DFT (r2SCAN) gives a (211) slab of CuFe$_{2}$Ge$_{2}$ in Pmma, #51 a vacuum work function of 4.54 eV.

DFT (r2SCAN) predicts that the (100) surface of Ta2PtBe2 in P4/mbm has a vacuum work function of 3.97 eV.

r²SCAN+rVV10 predicts that a (102) slab of OsRu$_{2}$V$_{5}$ in I4/mmm, #139 has a vacuum work function of 3.91 eV.

DFT (r2SCAN) gives a (001) slab of Co$_{3}$Sc$_{2}$Si$_{5}$ in C2/c, #15 a vacuum work function of 4.37 eV.

r²SCAN+rVV10 predicts that a (010) slab of AuSe$_{4}$S$_{2}$Br$_{2}$ in P-1, #2 has a vacuum work function of 6.06 eV.

DFT (r2SCAN) gives a (211) slab of V$_{6}$TiGe in Pm-3, #200 a vacuum work function of 3.90 eV.

DFT (r2SCAN) predicts that the (310) surface of Hf4TiC5 in I4/m has a vacuum work function of 4.21 eV.

DFT (PBEsol) predicts that a (101) slab of Ni$_{2}$Y$_{6}$Li in Immm, #71 (ISPIN = 1) has a vacuum work function of 3.25 eV.

DFT (r2SCAN) gives a (110) slab of Zr$_{2}$Hf$_{2}$C$_{3}$ in C2/c, #15 a vacuum work function of 3.53 eV.

DFT (r2SCAN) gives a (010) slab of RhHf$_{3}$O in Cmcm, #63 a vacuum work function of 3.74 eV.

r²SCAN+rVV10 gives the (100) surface of Mg2Hg in Pnma a vacuum work function of 3.68 eV.

r²SCAN+rVV10 gives a (102) slab of PbHg$_{5}$ in Pmmn, #59 a vacuum work function of 4.19 eV.

DFT (r2SCAN) predicts that a (01-18) slab of ZrSc$_{4}$O in R-3m, #166 has a vacuum work function of 3.40 eV.

DFT (r2SCAN) predicts that the (201) surface of BaPtSi in P213 has a vacuum work function of 3.10 eV.

DFT (r2SCAN) predicts that the (01-15) surface of LaMg2Ni9 in R-3m has a vacuum work function of 3.67 eV.

DFT (r2SCAN) predicts that a (301) slab of ReCr$_{8}$ in I4/mmm, #139 has a vacuum work function of 4.82 eV.

DFT (r2SCAN) gives a (100) slab of AlTi$_{4}$ in Imma, #74 a vacuum work function of 4.18 eV.

DFT (r2SCAN) predicts that a (101) slab of Cu$_{2}$BaAs$_{4}$ in Fddd, #70 has a vacuum work function of 4.23 eV.

r²SCAN+rVV10 predicts that the (02-21) surface of In2Se in P-3m1 has a vacuum work function of 3.76 eV.

DFT (r2SCAN) predicts that the (110) surface of CaMgAl3 in I-4m2 has a vacuum work function of 3.91 eV.

DFT (r2SCAN) gives a (111) slab of Ga$_{3}$RhSc in Pm-3m, #221 a vacuum work function of 3.58 eV.

DFT (r2SCAN) predicts that the (211) surface of B2 RhGa in Pm-3m has a vacuum work function of 4.70 eV.

DFT (r2SCAN) gives a (31-1) slab of ZrHfC in C2/m, #12 a vacuum work function of 3.62 eV.

DFT (r2SCAN) gives a (110) slab of Re$_{2}$V$_{13}$ in P-1, #2 a vacuum work function of 3.62 eV.